Calculated properties

Calculations on the Cu1 Ti1 Zr2 (110) surface (#123) (8.7 Å film) with MS-PBEl yield an E<sub>vac</sub> − E<sub>F</sub> of 3.78 eV.
Calculations on a (001) film of BaNiGe (about 8 Å thick (on the ordered crystal's own axes), with Si for the outermost Ge) with WC yield an E<sub>vac</sub> − E<sub>F</sub> of 3.55 eV.
Calculations on the Al6 Co1 Cu2 Rh1 (11-20) surface (#156) (8.1 Å film) with HSE06 hybrid DFT yield an E<sub>vac</sub> − E<sub>F</sub> of 4.66 eV.
With r²SCAN+D3(BJ), we obtain for the Au1 Cu4 Sc5 (101) surface (#123) (12.7 Å film) an E<sub>vac</sub> − E<sub>F</sub> of 3.62 eV.
With WC, we obtain for a (001)-oriented film of Co2 Pt1 (about 11 Å thick, with Rh for the outermost Co) an E<sub>vac</sub> − E<sub>F</sub> of 5.16 eV.
Calculations on the (100) surface of Mg6RhAg (I4/mmm) (4.6 Å film) with HSE06 hybrid DFT yield an E<sub>vac</sub> − E<sub>F</sub> of 3.55 eV.
Calculations on the Mg2 Sr3 Zn7 (100) surface (#12) (14.0 Å film) with HSE06 hybrid DFT yield an E<sub>vac</sub> − E<sub>F</sub> of 3.02 eV.
Calculations on the Mg1 Mn1 Pt1 Rh1 (110) surface (#216) (6.5 Å film) with TASK yield an E<sub>vac</sub> − E<sub>F</sub> of 4.07 eV.
Calculations on the Cu2 In2 Sb1 (100) surface (#12) (12.8 Å film) with DFT (PBEsol) yield an E<sub>vac</sub> − E<sub>F</sub> of 4.12 eV.
With DFT (PBEsol), we obtain for the Hf5 Rh1 Sb2 (101) surface (#140) (12.2 Å film) an E<sub>vac</sub> − E<sub>F</sub> of 3.83 eV.
With rev-vdW-DF2, we obtain for the Au4 Mg3 Zn1 (110) surface (#123) (4.6 Å film) an E<sub>vac</sub> − E<sub>F</sub> of 4.39 eV.
With HSE06 hybrid DFT, we obtain for the (110) surface of Y5Cu4Al (P4/mmm) (4.9 Å film) an E<sub>vac</sub> − E<sub>F</sub> of 3.19 eV.